Simulation summary

DFT-HSE06 run on ordered Mg₀.₂₅Zn₀.₇₅Se (P4̄3m), Na-on-Mg substitution, an ordered alloy, with the pure elements as reservoirs (remark: a lower state may be missing; not checked against measurements) finished: defect formation enthalpy with the Fermi energy at midgap = 1.66 eV, most stable charge state with the Fermi level at midgap = -1 e, formation energy in the +1 charge state with the Fermi level at the valence band maximum = 2.52 eV, formation energy in the -1 charge state with the Fermi level at the valence band maximum = 2.98 eV
HSE06 ΔSCF on r2SCAN geometries run on GaAs (gallium monoarsenide), As vacancy complexed with a Be-on-Ga substitution, charge +2, atom: As with 1 Be at 2.21 Å and 3 Ga at 2.45 to 2.47 Å, 2.2 Å from the defect (remark: such values missed their lab check; one k-point can split like atoms by about 0.3 eV) finished: As 3d binding energy shift with respect to the pristine bulk = 0.26 eV